Relaxed structures from a DFT study of H on N's site at the threading screw (c-type) dislocation in AlN (P63mc)

They can include metastable forms and reference structures, such as a clean host or a free molecule. Learned potentials proposed many of the starting structures, and made any amorphous part.

The defect in the dipole's cell (Al336HN335, charge +2), relaxed in r2SCAN:
672
Lattice="17.0646 -18.8737 2.4891 20.2065 18.8737 -2.4891 0 0 9.9566" pbc="T T T"
N 26.642 11.684 -1.414
N 15.85 14.319 -1.359
N 17.378 11.668 -1.341
N 20.456 11.694 -1.21
N 23.549 11.696 -1.235
N 18.903 14.408 -1.116
N 22.001 14.407 -1.059
Al 14.228 9.875 -1.024
Al 26.67 9.886 -0.864
Al 15.801 7.213 -0.824
Al 17.354 9.872 -0.769
Al 15.804 12.52 -0.837
N 20.446 17.114 -0.815
Al 25.114 7.198 -0.726
Al 20.454 9.887 -0.653
Al 23.56 9.893 -0.685
Al 25.118 12.583 -0.675
Al 17.35 4.499 -0.551
Al 18.902 7.185 -0.643
Al 22.007 7.192 -0.609
Al 18.902 12.582 -0.633
Al 22.008 12.587 -0.579
Al 20.456 4.495 -0.452
Al 23.57 4.5 -0.491
Al 17.35 15.276 -0.536
Al 20.457 15.282 -0.404
Al 18.911 1.806 -0.22
Al 22.026 1.807 -0.199
N 4.909 4.513 -0.114
N 31.022 1.754 -0.034
Al 1.794 0.893 0.076
Al 4.893 0.889 0.081
Al 35.943 0.896 0.118
N 7.978 4.618 0.092
Al 14.127 -0.924 0.203
Al 23.57 -0.871 0.15
Al 7.937 0.931 0.244
Al 32.714 0.96 0.228
N 9.334 2.075 0.168
N 32.785 4.475 0.212
Al 26.692 -0.852 0.312
N 9.597 7.211 0.401
Al 15.771 -3.58 0.499
Al 6.45 3.599 0.475
N 11.153 9.897 0.547
N 11.067 -4.499 0.602
Al 25.077 -3.574 0.565
N 11.159 4.504 0.586
N 29.778 -4.496 0.685
Al 11.064 1.498 0.671
N 29.684 4.483 0.714
Al 12.669 -3.528 0.826
Al 7.976 6.349 0.806
N 12.708 7.203 0.759
Al 26.61 -6.32 0.908
Al 31.271 3.503 0.912
Al 9.446 3.771 0.878
N 28.185 7.188 0.903
N 14.257 9.895 0.876
Al 28.113 -3.69 0.963
N 12.877 1.958 1.039
N 26.632 9.878 1.036
N 7.976 -4.483 1.055
N 31.492 -1.976 1.086
Al 29.769 -1.536 1.069
N 14.284 4.55 1.097
N 15.818 7.206 1.077
N 17.362 9.894 1.13
N 15.81 12.591 1.057
Al 11.131 -6.282 1.182
N 9.561 -1.732 1.218
N 26.62 4.486 1.174
Al 11.115 6.299 1.166
N 25.081 7.189 1.17
N 20.449 9.895 1.247
N 23.54 9.898 1.216
N 25.088 12.599 1.227
Al 9.572 -8.987 1.328
Al 29.729 -6.319 1.276
N 4.897 -4.472 1.342
N 17.351 4.469 1.349
Al 29.775 6.282 1.302
N 18.904 7.179 1.257
N 21.996 7.183 1.293
Al 12.669 8.989 1.318
N 18.903 12.609 1.267
N 21.995 12.606 1.321
N 28.175 1.735 1.433
N 20.449 4.47 1.45
N 23.548 4.473 1.412
N 17.351 15.316 1.358
Al 9.565 -3.614 1.509
N 6.426 -1.77 1.522
Al 28.221 8.988 1.48
Al 14.226 11.673 1.468
N 20.448 15.308 1.494
Al 8.016 -6.295 1.554
Al 31.343 -3.753 1.616
N 34.407 -1.737 1.584
N 15.777 1.745 1.583
N 25.087 1.767 1.624
Al 12.705 3.677 1.558
Al 14.236 6.337 1.575
Al 15.789 8.996 1.619
N 3.345 -1.765 1.659
N 18.892 1.765 1.681
N 22.002 1.767 1.703
Al 28.196 3.654 1.678
Al 26.657 6.313 1.668
Al 25.103 8.991 1.73
Al 17.35 11.674 1.74
Al 26.652 11.657 1.669
Al 15.797 14.357 1.73
Al 17.336 6.29 1.816
Al 18.897 8.982 1.8
Al 22.001 8.991 1.841
Al 23.554 11.688 1.843
Al 6.468 -3.605 1.912
Al 15.774 3.602 1.917
Al 20.446 6.29 1.923
Al 23.552 6.298 1.882
Al 20.45 11.686 1.867
N 17.317 -0.932 1.999
N 20.451 -0.924 1.998
N 1.787 0.931 1.977
N 4.894 0.935 1.987
N 35.932 0.941 2.014
Al 25.105 3.616 2.009
Al 18.894 14.382 1.962
Al 22.003 14.382 2.019
Al 3.358 -3.595 2.067
N 14.104 -0.977 2.123
N 23.58 -0.925 2.052
N 7.941 0.945 2.109
N 32.717 1.027 2.141
Al 18.886 3.598 2.085
Al 21.996 3.602 2.112
N 26.704 -0.958 2.195
Al 7.883 -0.883 2.217
Al 32.884 -0.858 2.239
Al 10.672 -0.717 2.201
Al 14.141 0.943 2.19
N 18.858 -14.371 2.324
N 18.881 -3.609 2.269
N 22.001 -3.605 2.295
Al 4.893 -0.905 2.328
Al 17.321 0.908 2.343
Al 26.538 0.899 2.343
Al 20.45 17.073 2.264
N 15.726 -14.375 2.416
N 20.434 -6.289 2.448
N 15.757 -3.618 2.394
Al 1.803 -0.901 2.363
Al 35.975 -0.896 2.359
Al 29.323 0.717 2.371
Al 20.436 0.91 2.386
Al 23.532 0.919 2.397
N 10.974 1.001 2.434
N 6.468 3.626 2.381
N 17.306 -11.687 2.511
N 20.422 -11.673 2.482
N 18.872 -8.986 2.522
N 17.319 -6.298 2.496
N 25.113 -3.605 2.462
N 23.522 -11.639 2.604
N 15.759 -9.004 2.634
N 21.982 -8.97 2.557
N 23.551 -6.289 2.552
N 14.182 -11.688 2.693
N 25.103 -8.981 2.741
N 14.207 -6.339 2.694
N 12.639 -3.681 2.731
Al 15.748 -1.768 2.733
Al 18.879 -1.78 2.675
Al 21.996 -1.779 2.702
Al 3.35 1.789 2.665
N 9.55 3.7 2.737
N 8.021 6.331 2.705
Al 20.416 -15.289 2.847
N 26.658 -6.299 2.804
Al 25.106 -1.775 2.828
N 29.705 -1.01 2.764
Al 6.432 1.789 2.768
Al 34.399 1.801 2.767
N 31.271 3.69 2.809
Al 17.309 -15.285 2.865
N 12.636 -8.994 2.89
Al 20.431 -4.474 2.925
N 28.197 -3.614 2.856
Al 14.196 -15.286 3.035
Al 18.872 -12.592 3.028
N 11.064 -11.686 3.006
Al 17.329 -4.478 2.973
Al 23.53 -4.477 3.023
Al 9.489 1.853 3.04
Al 4.904 4.49 2.962
Al 15.767 -12.592 3.132
Al 21.967 -12.582 3.076
Al 17.329 -9.896 3.144
Al 20.424 -9.883 3.109
Al 18.88 -7.182 3.075
Al 21.974 -7.173 3.107
N 11.082 -6.301 3.083
N 11.156 6.279 3.067
Al 23.512 -9.866 3.226
N 9.531 -8.99 3.226
Al 15.788 -7.205 3.196
N 29.773 -6.277 3.173
Al 14.243 -4.537 3.179
Al 7.974 4.524 3.223
N 29.732 6.303 3.203
N 12.705 8.973 3.218
Al 14.223 -9.893 3.326
Al 25.069 -7.191 3.288
Al 26.601 -4.506 3.3
Al 12.728 -1.958 3.318
Al 28.155 -1.818 3.299
Al 32.886 4.548 3.255
Al 12.656 -12.594 3.381
N 9.422 -3.721 3.379
Al 31.379 1.992 3.412
N 28.189 8.993 3.38
N 14.258 11.668 3.365
Al 26.628 -9.88 3.478
Al 12.677 -7.2 3.48
N 7.954 -6.327 3.454
N 31.327 -3.571 3.486
N 12.671 3.523 3.455
N 28.074 3.736 3.532
N 14.25 6.272 3.47
Al 9.562 7.189 3.472
N 15.808 8.974 3.517
Al 11.119 -9.894 3.63
Al 28.179 -7.194 3.596
N 26.606 6.337 3.568
N 25.078 9 3.63
Al 11.117 9.876 3.627
N 17.367 11.674 3.636
N 26.631 11.675 3.57
N 15.825 14.36 3.62
Al 11.1 -4.509 3.667
Al 11.072 4.493 3.683
N 17.352 6.266 3.715
N 18.908 8.973 3.699
N 21.996 8.986 3.742
N 23.544 11.704 3.744
Al 9.566 -7.204 3.841
Al 29.721 -4.513 3.772
N 6.425 -3.573 3.821
N 10.965 -1.372 3.799
N 15.791 3.561 3.808
Al 29.754 4.533 3.796
N 20.449 6.271 3.822
N 23.538 6.279 3.784
Al 12.66 7.182 3.849
N 20.452 11.695 3.769
N 29.619 1.395 3.935
N 25.082 3.577 3.916
N 18.899 14.404 3.866
N 22.001 14.41 3.921
N 3.335 -3.568 3.967
N 18.893 3.571 3.983
N 21.991 3.571 4.011
Al 28.215 7.215 3.973
Al 14.224 9.867 3.955
N 7.902 -0.864 4.065
N 32.843 -0.836 4.111
N 14.131 0.866 4.104
Al 26.66 9.885 4.119
Al 15.79 12.545 4.118
Al 7.966 -4.589 4.17
Al 9.286 -2.051 4.203
Al 31.266 -1.816 4.212
N 4.877 -0.872 4.227
N 17.319 0.876 4.236
N 26.566 0.865 4.198
Al 14.198 4.481 4.151
Al 15.777 7.182 4.154
Al 17.342 9.87 4.205
N 20.45 17.112 4.163
N 1.79 -0.873 4.262
N 35.958 -0.868 4.252
N 20.44 0.881 4.285
N 23.535 0.881 4.297
Al 12.459 1.76 4.257
Al 26.605 4.612 4.287
Al 18.887 7.183 4.333
Al 25.087 7.229 4.255
Al 20.446 9.888 4.325
Al 23.55 9.903 4.295
Al 18.896 12.58 4.344
Al 25.115 12.588 4.304
Al 4.9 -4.498 4.421
Al 27.947 2.074 4.356
Al 17.317 4.489 4.424
Al 21.993 7.197 4.37
Al 22.004 12.591 4.401
Al 17.34 15.271 4.434
Al 20.435 4.497 4.526
Al 23.538 4.509 4.489
N 15.814 -1.823 4.629
N 18.908 -1.808 4.575
N 22.027 -1.805 4.602
Al 34.386 -1.798 4.65
N 3.377 1.815 4.565
Al 15.712 1.799 4.603
Al 20.454 15.282 4.573
N 20.42 -15.256 4.748
Al 3.347 -1.803 4.743
Al 6.431 -1.804 4.658
N 25.176 -1.799 4.733
N 6.515 1.813 4.669
N 34.463 1.846 4.655
N 17.303 -15.252 4.764
N 20.452 -4.492 4.826
Al 18.867 1.806 4.751
Al 21.979 1.813 4.789
Al 25.065 1.827 4.755
N 14.184 -15.236 4.927
N 18.873 -12.572 4.929
N 17.338 -4.504 4.872
N 23.575 -4.489 4.925
N 9.697 1.86 4.897
N 4.936 4.504 4.865
N 15.756 -12.567 5.031
N 21.984 -12.564 4.978
N 17.328 -9.891 5.044
N 20.436 -9.877 5.01
N 18.888 -7.19 4.976
N 22 -7.179 5.008
N 23.543 -9.868 5.125
N 15.789 -7.225 5.095
N 14.27 -4.613 5.075
Al 17.354 -0.883 5.071
Al 20.451 -0.881 5.075
Al 23.56 -0.874 5.124
Al 1.823 0.892 5.056
Al 4.934 0.886 5.071
Al 36.008 0.899 5.086
N 8.056 4.518 5.114
Al 17.312 -17.079 5.165
N 14.206 -9.876 5.225
N 25.111 -7.193 5.186
N 26.683 -4.506 5.191
N 12.915 -2.072 5.151
N 28.368 -1.774 5.206
Al 14.31 -0.928 5.228
Al 8.127 0.925 5.173
N 31.597 2.11 5.222
N 32.906 4.628 5.152
N 12.643 -12.535 5.27
Al 18.891 -3.576 5.348
Al 26.677 -0.842 5.312
Al 32.99 0.968 5.292
Al 18.872 -14.388 5.402
N 26.665 -9.885 5.376
N 12.648 -7.203 5.382
Al 21.992 -3.574 5.374
N 9.61 7.196 5.37
Al 15.771 -14.381 5.496
N 11.087 -9.885 5.531
N 28.225 -7.2 5.494
Al 20.433 -6.274 5.526
Al 15.794 -3.594 5.46
Al 25.092 -3.574 5.546
Al 6.476 3.582 5.47
N 11.153 9.882 5.526
Al 17.331 -11.69 5.59
Al 20.424 -11.683 5.56
Al 18.882 -8.982 5.599
Al 21.974 -8.973 5.638
Al 17.34 -6.284 5.57
Al 23.533 -6.277 5.631
N 11.087 -4.498 5.567
N 11.18 4.499 5.577
Al 23.511 -11.669 5.691
Al 15.794 -9 5.713
N 9.535 -7.196 5.742
N 29.789 -4.52 5.661
Al 11.184 -1.499 5.652
N 29.747 4.513 5.689
N 12.705 7.187 5.745
Al 14.231 -11.669 5.765
Al 25.076 -8.989 5.818
Al 14.268 -6.346 5.787
Al 29.898 1.508 5.757
Al 9.578 3.527 5.801
Al 8.015 6.293 5.777
Al 26.628 -6.304 5.88
Al 12.8 -3.769 5.861
Al 28.181 -3.618 5.921
N 28.188 7.209 5.874
N 14.256 9.877 5.854
Al 12.677 -8.989 5.967
N 9.371 -1.955 6.016
Al 31.46 3.783 5.962
N 14.271 4.481 6.033
N 15.811 7.183 6.05
N 26.642 9.903 6.018
N 15.823 12.54 6.018
Al 11.124 -11.669 6.092
Al 11.128 -6.296 6.147
N 7.962 -4.546 6.075
N 31.324 -1.836 6.112
N 17.365 9.874 6.104
N 12.686 1.733 6.198
N 28.093 1.957 6.173
N 26.622 4.552 6.188
Al 11.112 6.277 6.157
N 18.906 7.175 6.234
N 25.082 7.212 6.156
N 20.451 9.895 6.226
N 23.541 9.908 6.195
N 18.903 12.603 6.247
N 25.099 12.611 6.203
Al 9.573 -8.984 6.304
Al 29.732 -6.316 6.261
N 4.895 -4.465 6.321
N 17.351 4.472 6.327
Al 29.782 6.317 6.272
N 21.998 7.186 6.272
Al 12.67 8.974 6.297
N 21.999 12.609 6.3
N 17.343 15.31 6.348
N 20.455 4.47 6.428
N 23.552 4.475 6.389
Al 14.226 11.651 6.44
Al 9.541 -3.674 6.537
Al 31.301 -3.652 6.51
N 34.4 -1.766 6.547
Al 29.733 -1.024 6.47
N 15.825 1.772 6.507
Al 12.682 3.612 6.487
Al 14.23 6.291 6.529
Al 28.228 9.005 6.458
N 20.453 15.31 6.473
Al 8.009 -6.334 6.556
N 3.358 -1.76 6.645
N 6.472 -1.741 6.555
Al 15.787 8.977 6.592
Al 26.675 11.693 6.647
N 18.909 1.769 6.653
N 22.02 1.769 6.689
N 25.147 1.759 6.65
Al 28.205 3.699 6.654
Al 26.66 6.352 6.669
Al 25.108 9.011 6.712
Al 17.361 11.646 6.717
Al 15.838 14.258 6.7
Al 17.338 6.289 6.794
Al 18.902 8.975 6.778
Al 22.005 8.993 6.819
Al 20.455 11.685 6.845
Al 23.563 11.697 6.821
Al 6.472 -3.598 6.891
Al 15.781 3.605 6.895
Al 20.45 6.29 6.901
Al 23.557 6.302 6.86
Al 18.905 14.376 6.941
N 17.356 -0.93 6.978
N 20.462 -0.922 6.977
N 23.575 -0.923 7.022
N 1.814 0.932 6.957
N 4.939 0.937 6.966
N 35.982 0.941 6.988
Al 25.119 3.624 6.987
Al 22.014 14.385 6.997
N 17.332 -17.052 7.062
Al 3.36 -3.591 7.05
N 14.307 -0.942 7.094
N 32.955 0.922 7.137
N 8.149 0.982 7.094
Al 18.893 3.599 7.06
Al 22.005 3.603 7.095
N 18.892 -3.608 7.249
Al 8.107 -0.94 7.163
N 26.704 -0.917 7.2
Al 32.858 -0.902 7.172
Al 11.58 0.713 7.183
Al 14.368 0.884 7.202
Al 20.473 17.077 7.239
N 18.879 -14.369 7.303
N 22.003 -3.604 7.274
Al 1.811 -0.901 7.341
Al 4.928 -0.902 7.311
Al 35.969 -0.896 7.317
N 30.053 0.553 7.3
Al 17.359 0.91 7.318
Al 26.784 1.01 7.304
N 15.767 -14.356 7.395
N 20.439 -6.292 7.427
N 15.779 -3.62 7.367
N 25.111 -3.599 7.444
N 11.273 -1.003 7.416
Al 20.455 0.912 7.364
Al 23.576 0.921 7.374
N 6.49 3.623 7.365
N 17.323 -11.678 7.49
N 20.436 -11.678 7.462
N 18.88 -8.986 7.5
N 21.991 -8.98 7.537
N 17.329 -6.299 7.472
N 23.552 -6.292 7.531
N 23.546 -11.673 7.588
N 15.773 -8.989 7.613
Al 3.375 1.789 7.64
N 14.218 -11.64 7.667
N 25.102 -8.999 7.717
N 14.224 -6.324 7.687
N 12.696 -3.697 7.72
Al 18.9 -1.78 7.659
Al 22.001 -1.776 7.681
Al 6.504 1.773 7.703
N 9.608 3.683 7.706
N 8.035 6.341 7.668
Al 17.334 -15.283 7.846
Al 20.436 -15.29 7.826
N 26.645 -6.338 7.776
N 28.163 -3.721 7.81
Al 15.817 -1.785 7.755
Al 25.09 -1.754 7.795
Al 34.45 1.783 7.784
N 31.303 3.578 7.817
N 12.644 -8.979 7.868
Al 17.341 -4.483 7.949
Al 20.436 -4.477 7.904
H 29.541 -1.698 7.914
Al 4.916 4.483 7.943
Al 14.238 -15.258 7.999
Al 18.882 -12.59 8.008
N 11.087 -11.658 7.995
N 11.087 -6.274 8.049
Al 23.527 -4.477 8
Al 12.757 -1.852 8.027
Al 31.319 1.673 8.021
Al 15.783 -12.576 8.107
Al 21.979 -12.593 8.059
Al 17.337 -9.89 8.125
Al 20.43 -9.887 8.088
Al 18.885 -7.183 8.054
Al 21.977 -7.18 8.086
N 11.161 6.301 8.058
Al 23.52 -9.89 8.203
N 9.536 -8.967 8.205
Al 15.799 -7.197 8.184
N 29.772 -6.303 8.162
Al 14.271 -4.521 8.207
Al 27.989 -1.954 8.197
Al 8.002 4.538 8.152
N 29.737 6.257 8.172
N 12.708 8.987 8.196
Al 14.238 -9.866 8.309
Al 25.061 -7.212 8.264
Al 26.575 -4.558 8.261
Al 9.521 1.958 8.292
Al 32.886 4.472 8.277
N 14.262 11.676 8.34
Al 12.709 -12.519 8.373
N 31.36 -3.667 8.417
N 9.573 -3.521 8.435
N 12.826 3.723 8.358
N 14.291 6.328 8.43
N 28.195 8.975 8.358
Al 26.628 -9.897 8.454
Al 12.681 -7.185 8.454
N 7.994 -6.268 8.451
Al 9.564 7.195 8.455
N 15.82 8.993 8.493
Al 11.124 -9.871 8.612
Al 28.173 -7.211 8.572
N 28.212 3.507 8.559
Al 11.146 4.508 8.643
N 26.649 6.274 8.563
N 25.094 8.983 8.61
Al 11.116 9.879 8.604
Al 11.171 -4.492 8.665
Al 29.713 -4.533 8.728
N 17.366 6.276 8.697
N 18.916 8.973 8.679
N 22.004 8.982 8.72
Al 9.583 -7.181 8.832
N 6.455 -3.557 8.783
N 11.286 1.375 8.777
N 15.825 3.575 8.805
Al 29.816 4.478 8.773
N 20.461 6.27 8.801
N 23.552 6.27 8.759
Al 12.678 7.199 8.815
N 3.351 -3.566 8.949
N 25.113 3.565 8.879
N 14.352 0.868 9.049
N 18.917 3.571 8.96
N 22.015 3.57 8.993
Al 28.234 7.192 8.962
Al 8.045 -4.481 9.129
N 8.114 -0.86 9.078
N 32.934 -0.857 9.065
Al 14.282 4.589 9.15
Al 9.779 -1.761 9.234
N 1.811 -0.872 9.24
N 4.93 -0.87 9.204
N 35.991 -0.859 9.219
N 17.38 0.877 9.218
N 26.799 0.891 9.217
Al 12.964 2.052 9.183
Al 26.687 4.502 9.246
Al 31.736 -2.128 9.285
N 20.476 0.88 9.263
N 23.603 0.877 9.269
Al 4.928 -4.485 9.396
N 3.343 1.817 9.539
Al 28.384 1.848 9.505
Al 6.534 -1.796 9.575
N 18.891 -1.805 9.56
N 22.03 -1.8 9.584
Al 34.465 -1.785 9.641
N 6.436 1.83 9.599
Al 15.822 1.806 9.644
N 17.316 -15.254 9.746
N 20.433 -15.255 9.725
Al 3.38 -1.799 9.713
N 15.743 -1.808 9.657
N 25.182 -1.794 9.699
Al 25.172 1.818 9.677
N 34.33 1.808 9.691
N 20.444 -4.489 9.805
N 14.2 -15.259 9.902
N 18.874 -12.57 9.908
N 17.316 -4.497 9.852
N 23.565 -4.489 9.901
N 12.558 -1.857 9.884
N 15.756 -12.57 10.008
N 21.988 -12.569 9.959
N 17.319 -9.884 10.025
N 20.433 -9.877 9.989
N 18.878 -7.186 9.956
N 21.994 -7.179 9.986
N 28.281 -1.88 10.047
Al 17.332 -17.083 10.146
N 23.54 -9.87 10.101
N 15.763 -7.2 10.082
N 14.193 -4.516 10.098
Al 17.324 -0.881 10.061
Al 20.448 -0.881 10.055
N 14.198 -9.885 10.209
N 25.099 -7.202 10.164
N 26.647 -4.537 10.164
N 12.643 -12.587 10.274
Al 18.879 -3.575 10.327
Al 18.879 -14.388 10.38
N 26.663 -9.882 10.355
N 12.633 -7.198 10.353
Al 21.985 -3.573 10.353
Al 15.772 -14.385 10.469
Al 20.426 -11.684 10.538
N 11.086 -9.896 10.511
N 28.217 -7.197 10.473
Al 20.427 -6.272 10.505
Al 17.327 -11.688 10.568
Al 18.877 -8.98 10.578
Al 21.972 -8.973 10.614
Al 17.328 -6.278 10.554
Al 23.526 -6.278 10.608
Al 23.517 -11.67 10.661
Al 15.78 -8.989 10.694
N 9.539 -7.194 10.729
Al 14.227 -11.685 10.753
Al 25.071 -8.993 10.797
Al 14.226 -6.294 10.76
Al 12.672 -8.986 10.947
Al 11.121 -11.689 11.066
N 17.284 -17.058 12.049
